r2SCAN+rVV10 predicts that AlPd2Cu (space group Fm-3m) has a volume of 13.4 Å³ per atom.
PET-OMat-S (machine-learned potential) predicts that orthorhombic Ca2Ni2Ru (space group Immm) has a volume of 18.8 Å³ per atom.
r2SCAN meta-GGA predicts that Na2Li4AcScP4 (space group C2/m) has a volume of 18.4 Å³ per atom.
DFT (PBEsol) predicts that orthorhombic Cd2PbS3 (space group Imm2) (ε_[001] = +3%, uniaxial) has an energy relative to the unstrained cell of 1.252 meV/atom and a uniaxial stress, positive in tension of 0.516 GPa.
BLYP gives cubic CGa2Sc6 (space group Fm-3m) a calculated band gap of 0.00 eV.
r2SCANh predicts that Li2ZnBr4 (space group I-4) has a calculated band gap of 5.24 eV.
LDA+SOC gives tetragonal AlBaCuSi2 (space group I-4m2) a density of states within about 0.2 eV of the Fermi level of 0.251 states/eV per atom.
HSE06 hybrid DFT gives monoclinic In4SSe (space group C2/m) (+2% equibiaxial strain in (001), other strain components zero) a density of states within about 0.2 eV of the Fermi level of 0.236 states/eV per atom, an energy relative to the unstrained cell of 3.054 meV/atom and a mean in-plane stress, positive in tension of 0.820 GPa.
r2SCAN+SOC predicts that Sc3Cu2Zn3 (space group P-62m) (on the lattice of Sc3Pd2Zn3) has a calculated band gap of 0.00 eV.
PET-OMAD-S (machine-learned potential) predicts that cubic CrW3 (space group Pm-3n) has a shear modulus (Hill average) of 136.7 GPa, a Young's modulus (Hill average) of 354.5 GPa, an elastic constant C11 of 562.3 GPa, an elastic constant C12 of 154.8 GPa, an elastic constant C44 of 104.1 GPa and a Poisson's ratio (Hill average) of 0.297.
PET-OMat-S (machine-learned potential) predicts that Nb2CuCS2 (space group P3m1) (-1.5% biaxial strain in the (11-20) plane) has a volume of 14.7 Å³ per atom.
MS-B86bl predicts that rocksalt titanium(IV) carbide has a density of states within about 0.2 eV of the Fermi level of 0.133 states/eV per atom.
optB88-vdW predicts that monoclinic Ga2SSe2 (space group Cm) (remark: doubtful: it includes the strain energy of another functional's geometry) has a formation energy of -0.64 eV per atom.
DFT-LDA predicts that tetragonal GaV2 (space group I4/mmm) has a volume of 13.2 Å³ per atom.
HSE06 hybrid DFT predicts that trigonal CdHfN2 (space group P3m1) has a formation energy of -0.83 eV per atom.
PET-OMat-S (machine-learned potential) predicts that rhombohedral Al3As5B2 (space group R3m) ((10-10) biaxial strain, ε = +1.2%) has an energy relative to the unstrained cell of 2.993 meV/atom and a mean in-plane stress, positive in tension of 2.038 GPa.